* ordered YPd₂Sn₀.₅Si₁.₅ (#38), fixed Y₂Mn₄SnSi₃ cell: r2SCAN meta-GGA (remark: without LO-TO splitting) highest phonon wavenumber at q = 0 (without LO–TO splitting) 417 1/cm